DFT results

compound  space group  system  method  remark  heat of formation [eV/atom]  experimental value
YLuCu4O8  I-4, No. 82  -  SevenNet-l3i5 (machine-learned potential)  -  -1.68  -
Zr3Sn  Pm-3m  -  HSE  doubtful: it includes the strain energy of another functional's geometry  -0.39  -
Rb2PdCl3I  Amm2  -  GGA-PBEsol  -  -1.36  -
Pb3O4  Pbam  -  GGA-PBEsol  -  -1.08  Pb3O4 (red lead, P42/mbc): formation enthalpy = -171.7 kcal/mol (298 K)
CsTiTe2  C2/c, No. 15  -  GGA-PBEsol  -  -0.84  -
Mo2C  Pnnm  -  PET-MAD-S 1.6 (machine-learned potential)  -  -0.16  Mo2C (hexagonal, P63/mmc): formation enthalpy = -11 kcal/mol
Sc3Zr2Co2  C2/m  -  BEEF-vdW  doubtful: it includes the strain energy of another functional's geometry  -0.21  -
Y3CBi  P63/mmc, No. 194  -  r2SCAN+SOC  -  -0.67  -
AuTlSb  Pna21, No. 33  -  HSE  -  -0.10  -
SrNiAl2  R3m, No. 160  -  GGA-PBEsol  -  -0.34  -
ZrW2O8  P-3m1  sheet, 1 layer  mBEEF  doubtful: it includes the strain energy of another functional's geometry  -2.65  -
Y2Zn6Ge3  P-62m, No. 189  -  SG4  doubtful: it includes the strain energy of another functional's geometry  -0.43  -
Be2ZnSe3  Cc, No. 9  -  optB86b-vdW  doubtful: it includes the strain energy of another functional's geometry  -0.77  -
Hf2PtS2Se4  Cm, No. 8  -  rev-vdW-DF2  -  -1.07  -
CsScHgF6  P312, No. 149  -  r²SCAN  -  -3.10  -
U4ReOsAl6  P-3m1, No. 164  -  r²SCAN  doubtful: it includes the strain energy of another functional's geometry  -0.35  -
TaPt2Ni  Pmmn, No. 59  -  PET-OMat-S (machine-learned potential)  -  -0.68  -
MoAl2  Cmcm, No. 63  -  HSE  doubtful: it includes the strain energy of another functional's geometry  -0.35  -
Cd2ZnS2Te  Cm, No. 8  -  PET-OMat-S (machine-learned potential)  -  -0.58  -
Hf3Cu  P4/mmm  -  HSE  doubtful: it includes the strain energy of another functional's geometry  -0.04  -
SnZnS2  P63mc  -  vdW-DF-cx  -  -0.72  -
Nb3Ti5C8  R3m  -  MACE-MPA-0 (machine-learned potential)  -  -0.77  -
Hf4ZnInC2  P-6m2, No. 187  -  GGA-PBEsol  -  -0.67  -
SrZn2In  R3m, No. 160  -  vdW-DF3-opt1  doubtful: it includes the strain energy of another functional's geometry  -0.28  -